First-principles data

Calculations on V2Tc2Si (space group I4/mmm) with DFT-r2SCAN yield a mean formation energy of a set of vacancies of 2.44 eV.